First-principles data

reaction Si3H8* → SiH3SiHSiH3* + H* on Si-terminated PtSi(011) (axes b < a < c) precovered with 3.8 CH3 per nm², 1.58 nm² cell by RPBE//rev-vdW-DF2 => reverse activation barrier from the separately adsorbed products 1.53 eV, energy of the transition state relative to the gas-phase reactant 0.67 eV, energy of the transition state less that on the clean surface, both relative to the gas 0.19 eV
Ga vacancy near the SiO$_{2}$ interface on both polar faces of GaN, 3.9 Å into the GaN from interface 2, the N face, (000-1), of GaN against SiO2, at a site bonded to 4 N by HSE (remark: one site in one model; the defect moves or rebonds away from this site; this method missed its lab check) => isotropic N-14 hyperfine coupling of the atom with the most spin (charge state +2) 53.2 MHz
gaseous S(NEtMe)2, name: bis(ethylmethylamido)sulfur by ωB97M-V without VV10//ωB97X-D3(BJ) => dipole moment 2.16 D
m-HfO$_{2}$, technetium dopant on a hafnium site, charge +2, spin 1/2, about C1 symmetry, nucleus: Hf with 7 O at 2.04 to 2.25 Å, 3.42 Å from the atom with the most spin by HSE (remark: hardly checked against measurements for such a metal; the isotropic part lacks core polarization) => isotropic ¹⁷⁷Hf hyperfine coupling a 19.7 MHz, axial ¹⁷⁷Hf hyperfine coupling b (A∥ = a + 2b) 1.65 MHz